Simulation summary

γ-YDS, In substitutional on Si, 1 in 8 by r2SCAN+D3(BJ) (remark: doubtful: it includes the strain energy of another functional's geometry) → substitution energy E$_{sub}$ 7.93 eV
OY$_4$ [Pm$\bar{3}$m, #221], F substitutional on O, 1 in 8 by r²SCAN → substitution energy E$_{sub}$ 0.50 eV
CaIn$_2$O$_4$ (calcium indium oxide) [Cmcm, #63], P substitutional on O (next to 2 Ca and 3 In), 1 in 16 by SevenNet-0 (machine-learned potential) → substitution energy E$_{sub}$ 5.19 eV
Pb2Sn8Se5Te5 [P1], As substituting for Te (site 2 of 5), 1 in 10 by r²SCAN → substitution energy E$_{sub}$ 0.37 eV
θ-manganese mononitride, Sb substitutional on Mn, 1 in 16 by GGA-PBEsol → substitution energy E$_{sub}$ 3.97 eV
CdCl$_6$Cs$_2$Sn [Fm$\bar{3}$m, #225], S substitutional on Cl, 1 in 18 by GGA-PBEsol → substitution energy E$_{sub}$ 2.14 eV
Sb$_4$Te$_3$ [R$\bar{3}$m, #166], S substitutional on Te (3-fold site), 1 in 12 by r²SCAN → substitution energy E$_{sub}$ -0.04 eV
CTaTi [R3m, #160], Zr substitutional on Ta (site 1 of 2), 1 in 8 by AM05 (remark: doubtful: it includes the strain energy of another functional's geometry) → substitution energy E$_{sub}$ 0.02 eV
Rh2PdCu9 [P4/mmm], Ni substituting for Cu (site 3 of 4), 1 in 36 by r²SCAN → substitution energy E$_{sub}$ 0.23 eV
BaSrSn2Se4 [P2/m], P substituting for Se (next to 1 Ba, 3 Sn and 2 Sr), 1 in 16 by r²SCAN (remark: doubtful: it includes the strain energy of another functional's geometry) → substitution energy E$_{sub}$ 2.05 eV
CsPO2H2 [Pnma], Sb substituting for P, 1 in 8 by r²SCAN → substitution energy E$_{sub}$ 4.24 eV
ordered In$_{0.5}$Ga$_{0.125}$Al$_{0.375}$P [Cm, #8], Sn substitutional on Al (site 2 of 2), 1 in 6 by GGA-PBEsol → substitution energy E$_{sub}$ 1.90 eV